First-principles data

At the harmonic transition-state theory on optB88-vdW//rev-vdW-DF2 level, the CH2CH(O)CCH + O → CHCCH(CH)O + OH reaction with all species adsorbed on Rh(100) (remark: the same calculation in rev-vdW-DF2 missed its lab check on barriers) shows a log10 of the forward rate constant in s⁻¹ (200 °C, per site at unit coverages) of 1.9, a log10 of the forward rate constant in s⁻¹ (300 °C, per site at unit coverages) of 3.8, a log10 of the forward rate constant in s⁻¹ (400 °C, per site at unit coverages) of 5.1 and a log10 of the backward rate constant in s⁻¹ (300 °C, per site at unit coverages) of 3.9.
According to DFT-r2SCAN, V_Si near the interface of SiO2 on strain-relaxed Si0.75Ge0.25(001) (Si0.75Ge0.25 side of interface 1, d = 3.8 Å, NN = 1 Ge + 3 Si) (remark: one site in one model; one charge is only metastable; includes a wider rearrangement of the stack; the carrier is trapped on other atoms nearby; its rebonding leaves an atom further out short of a bond; the defect moves or rebonds away from this site; not converged with the cell's size; the same calculation in HSE06 missed its lab check) has a transition level above valence band of Si0.75Ge0.25 (-1/-2) of 0.86 eV.
At the r2SCAN-D4/SMD//B3LYP-D4 with no outer waters level, the aqueous equilibrium [Au(CH3N5)(OH)(H2O)2]²⁺ + CH2N5⁻ ⇌ [Au(CH3N5)2(OH)2]⁺ + H2O (ligand, in any protonation state: 5-aminotetrazolate) (remark: the same calculation in ωB97M-V/SMD missed its lab check; the method's mean absolute error on like measurements is 10.1 log units) shows a log10 of the binding constant at 25 °C of 26.4.
At the r2SCAN on HSE06 geometries level, the Bi_{La} defect in hexagonal La2O3 in P-3m1 (charge +1, spin 1/2, about C3v symmetry, nucleus: La with 7 O at 2.35 to 2.71 Å, 2.48 Å from the atom with the most spin, mean of 6 alike) (remark: this charge is never the stable one) shows a net spin on the atom (in its Voronoi cell) of 0.001 electrons.
At the r2SCAN ΔSCF on r2SCAN+rVV10 geometries level, a surface Zr atom (bonded to 6 O, and to N of the adsorbate; 1.5 Å below the adsorbate-free surface's top heavy atom) beside intact adsorbed SiH2(NEt2)2 on hydroxylated monoclinic ZrO2(-111), with 4.5 bridging OH per nm² (coverage 0.75 per nm²) (remark: its lab check passed, but had no case like this; its calibration, in a metal, may not carry over; a bond of the surface opens; less sure for a transition metal in a compound) shows a core-level Zr 3d5/2 binding energy (from the vacuum level of the adsorbate-free surface, calibrated to one measured line) of 185.91 eV.
At the DFT-r2SCAN level, an O atom (bonded to 3 In and 1 Zn; 3.34 Å from the defect) at interstitial H (charge -1; as a hydroxyl; nearest metals Zn at 2.5 Å, In at 2.6 Å, In at 2.6 Å, In at 2.7 Å and In at 3.1 Å) in amorphous ternary oxide containing indium and zinc in a mole ratio of 5 to 1 (remark: not checked against measurements; a learned potential made the glass; it may ionize in a larger cell; metals trap two of the electrons, and in HSE06 such forms are almost never as stable as charge +1; includes a lasting rearrangement of the glass; without the cell's charged background, about 0.2 eV higher per unit of positive charge; with the core hole its sign may differ) shows an initial-state O 1s binding-energy shift (relative to its element's mean in the defect-free film) of 0.38 eV and an initial-state O 1s binding-energy shift (relative to the same atom without the defect) of 0.17 eV.
According to HISS, a vacant O site near the interface of the HfO2/SiO2 stack on the (001) face of Si (0.9 Å inside the amorphous HfO2 layer from interface 3 (second SiO2/HfO2 boundary), 2 Hf and 1 Si neighbours bonded) (remark: one site in one model; shallow levels aren't counted; includes a wider rearrangement of the stack; its rebonding leaves an atom further out short of a bond; a lower structure may be missing) has a stable charge with the Fermi level at the VBM of Si of 2 e and a stable charge with the Fermi level at the CBM of Si of 0.00 e.
According to DFT-r2SCAN, the (Hf_{Si} + Zr_{Si}) complex in low quartz (SiO2) (lowest-energy configuration for each charge state) (remark: depends on the cell's size; not checked against measurements) has a relaxation volume (charge +1, Fermi level at the valence band top) of 19.2 Å³ and a relaxation volume (charge +1, Fermi level at the conduction band bottom) of 34.1 Å³.
According to DFT-HSE06, Cl on O's site next to Li on Ga's site in beta-Ga2O3 in C2/m (charge +1, spin 1, on the Ga site with 4 O at a mean 1.84 Å and the O site with 3 Ga at a mean 1.91 Å, about Cs symmetry, nucleus: Ga with 4 O at 1.81 to 1.86 Å, 3.26 Å from the atom with the most spin) (remark: the isotropic part lacks core polarization) has a principal ⁶⁹Ga hyperfine value (smallest in size) of -21.5 MHz, a principal ⁶⁹Ga hyperfine value (middle in size) of -22.7 MHz and a principal ⁶⁹Ga hyperfine value (largest in size) of -22.9 MHz.
At the r2SCAN-D4//ωB97X-D3(BJ) level, the gas-phase reaction Ru(CH2CHCH2)2(cod) + Si2H6 → Ru(CH2CHCH2)(SiH3)(cod) + SiH3CH2CHCH2 (cod: 1,5-cyclooctadiene) (remark: not checked against measurements; part of the path wasn't followed, so the barrier may be higher; a far lower saddle may exist) shows an activation enthalpy at 298 K (from separated reactants, singlet path) of 122.4 kJ/mol.
According to PBE0-D3(BJ)/SMD//B3LYP-D4, the aqueous oxidation of the Si-Si bond of SiH(SiH3)(OH)-SiH3 (a cluster model of silicon) by H2O2 with F⁻ (3 further explicit waters, etchant at 1 mol/L, its parts already together, multistep oxidation) (remark: this method missed its lab check) has a Gibbs energy barrier at 25 °C (largest rise from the reactants or any minimum reached first) of 63.4 kJ/mol and a log10 of the Eyring rate per bond in s⁻¹ (25 °C, 1 mol/L of preassociated etchant) of 1.7.
According to PW6B95-D3(BJ)//ωB97X-D3(BJ), the gas-phase ligand exchange Ir(cod)Cp + Al(CH3)3 → Ir(CH3)(cod) + Al(CH3)2Cp (cod: 1,5-cyclooctadiene) (remark: not checked against measurements; the saddle lies below the separated products; part of the path wasn't followed, so the barrier may be higher) has an activation enthalpy at 298 K (from separated reactants, singlet path) of 36.2 kJ/mol.
At the HISS level, O_i near the SiO2/4H-SiC(1-100) interface (0.1 Å into amorphous SiO2 from interface 2, bonded to 1 C + 2 Si at charge +2 and to 2 Si at charge -2) (remark: one site in one model; one charge is only metastable; its rebonding leaves an atom further out short of a bond; its depth differs with its charge; the same calculation in HSE06 missed its lab check) shows a transition level above valence band of 4H-SiC (0/-1) of 3.75 eV.
At the r2SCAN-D4//ωB97X-D3(BJ) level, the gas-phase ion-pair formation e⁻ + Co(EtCp)F → CoF⁻ + EtCp⁺ + e⁻ (remark: not checked against measurements; a ground state's spin is unsure) shows a thermochemical threshold energy at 0 K of 9.76 eV.
At the PBEsol ΔSCF on r2SCAN+rVV10 geometries level, an N atom (bonded to H, C and Si, and to Al of the surface; one of 2 alike) of intact adsorbed SiH2(NHtBu)2 on bare (0001) surface of α-Al2O3 (adsorbed at an areal density of 0.73/nm²) (remark: not checked against measurements; partly dissociated, with a bond stretched by over 18%; a bond of the surface opens) shows a core-level N 1s binding-energy shift (relative to N bonded to H, C and Si in gaseous SiH2(NHtBu)2) of -0.12 eV.
According to rev-vdW-DF2, a bilayer of α-In2Se3-type In2Te3 (fourfold side up) on α-In2Se3-type In2Te3 (fourfold side down) in AbBcA BcAaB stacking (bottom-up stacking notation, uppercase anions) (remark: not checked against measurements; a layer's own planes slip at some shifts, so it may keep its form only by symmetry) has an interlayer shear mode of rigid layers of 15.2 cm-1 and an interlayer breathing mode of rigid layers of 18.7 cm-1.
At the r2SCAN ΔSCF on r2SCAN+rVV10 geometries level, an N atom (bonded to 2 C and Si) of intact adsorbed SiH3(NiPr2) on structurally distorted (100)-oriented cubic TaN with a bare surface (adsorbed at an areal density of 0.65/nm²) (remark: its lab check passed, but had no case like this; the thin slab distorts; the surface is metastable, as it has a lower form; the slab is probably too thin, so it may be 0.4 eV off; at best metastable, as a reacted form is lower) shows an initial-state part of the N 1s shift (relative to the substrate's own line) of -0.60 eV.
At the LAK on r2SCAN geometries level, a Ga atom (bonded to 5 O; 3.70 Å from the defect) at interstitial H (charge -1; as a hydroxyl; nearest metals Zn at 2.2 Å, Ga at 2.2 Å, In at 2.7 Å, Zn at 2.8 Å and Ga at 3.1 Å) in amorphous In-Ga-Zn oxide (In:Ga:Zn = 1:2:1) (remark: such values missed their lab check; a learned potential made the glass; metals trap two of the electrons, and in HSE06 such forms are almost never as stable as charge +1) shows a quadrupole coupling C_Q of ⁷¹Ga of 19.4 MHz.
At the LAK on r2SCAN geometries level, a Zn atom (bonded to 4 O; 3.21 Å from the defect) at an O vacancy holding one H (charge +1; as H on metal; the missing O was bonded to 2 Ga and 1 Zn; nearest metals Zn at 1.9 Å, Ga at 2.0 Å, Ga at 2.4 Å, Zn at 3.2 Å and Ga at 3.3 Å) in amorphous ternary oxide containing gallium and zinc in a mole ratio of 1 to 2 (remark: such values missed their lab check; a learned potential made the glass) shows a quadrupole coupling C_Q of ⁶⁷Zn of 32.3 MHz.
According to DFT-r2SCAN, Re migration by the vacancy mechanism in Ni2Si in Pnma (on Ni's site, paired with a vacancy of Ni, axes b < a < c) (remark: not checked against measurements; activation energies built on it missed their lab check) has a migration barrier (along [010]) of 1.81 eV, a upper bound on the migration barrier (within the (100) plane) of 2.62 eV, a upper bound on the migration barrier (in all three dimensions) of 2.85 eV and a top of the highest hop in which the guest moves (above the lowest guest-vacancy pair) of 1.81 eV.
At the collision theory for hard spheres 5 Å across level, the gas-phase oxidative addition Ir(EtCp)(CO) + SiH4 → IrH(EtCp)(SiH3)(CO) (remark: not checked against measurements; no saddle was found, and the real rate may be far lower; needs a change of spin, so may be far slower; another path, which needs no crossing of spins, may set the rate; may be far slower at low pressure) shows a log10 of an upper bound on the rate constant in cm³ molecule⁻¹ s⁻¹ (100 °C, singlet path, high-pressure limit) of -9.4, a log10 of an upper bound on the rate constant in cm³ molecule⁻¹ s⁻¹ (200 °C, singlet path, high-pressure limit) of -9.3, a log10 of an upper bound on the rate constant in cm³ molecule⁻¹ s⁻¹ (300 °C, singlet path, high-pressure limit) of -9.3 and a log10 of an upper bound on the rate constant in cm³ molecule⁻¹ s⁻¹ (400 °C, singlet path, high-pressure limit) of -9.3.
At the DFT-r2SCAN level, an O atom (bonded to 2 In and 2 Zn; 3.70 Å from the defect) at an O vacancy holding one H (charge -1; as H on metal; the missing O was bonded to 3 In; nearest metals In at 1.7 Å, In at 2.3 Å, In at 2.5 Å, In at 3.0 Å and In at 3.0 Å) in amorphous ternary oxide containing indium and zinc in a mole ratio of 2 to 1 (remark: such values missed their lab check; a learned potential made the glass; the structure isn't a minimum in HSE06; it may ionize in a larger cell; metals trap two of the electrons, and in HSE06 such forms are almost never as stable as charge +1) shows a quadrupole coupling C_Q of ¹⁷O of 2.16 MHz and a field-gradient asymmetry η of 0.81.
According to PBEsol on HSE06 geometries, the (La_{Hf} + P_{Si}) complex in HfSiO4 in I4_1/amd (charge -1, spin 1/2, about C1 symmetry, nucleus: Hf with 8 O at 2.11 to 2.27 Å, 3.68 Å from the atom with the most spin) (remark: this charge is never the stable one; the isotropic part lacks core polarization) has an isotropic ¹⁷⁷Hf hyperfine coupling a of 8.18 MHz and an axial ¹⁷⁷Hf hyperfine coupling b (A∥ = a + 2b) of 0.71 MHz.
At the r2SCAN on r2SCAN+rVV10 geometries level, intact adsorbed SiMe2Cl2 on hydroxylated (-111) surface of monoclinic HfO2 with 2.3 terminal and 2.3 bridging OH groups per nm² (adsorbed at an areal density of 0.76/nm²) (remark: partly dissociated, with a bond stretched by over 18%; at best metastable, as a reacted form is lower) shows a shift of the vacuum level by the adsorbate (relative to the adsorbate-free surface) of 0.06 eV.